First-principles data

Calculations on interstitial H near the interface of orthorhombic HfO2(100) on amorphous SiO2 (3.5 Å into the orthorhombic HfO2 from interface 1, bonded to 1 O at charge +1, bonded to 3 Hf at charge -1) with hybrid DFT (HSE06) (remark: one site in one model; a metastable level; the H stays a proton, with its electrons on the stack's own atoms; this method missed its lab check) yield an ε(+1/0) − E_VBM (orthorhombic HfO2) of 5.49 eV, a (+1/0) transition level below the conduction band minimum of orthorhombic HfO2 of 0.54 eV, a (+1/0) charge transition level above the VBM of amorphous SiO2 of 6.07 eV, a trap depth below the conduction band of amorphous SiO2, +1/0 transition of 1.40 eV, an ε(0/-1) − E_VBM (orthorhombic HfO2) of 2.45 eV and a (0/-1) transition level below the conduction band minimum of orthorhombic HfO2 of 3.58 eV.